Q: What does r²SCAN-D4//ωB97X-D3(BJ) give for the gas-phase dissociation GaO → Ga + O (remark: not checked against measurements)?
A: The bond dissociation energy at 0 K is 4.36 eV.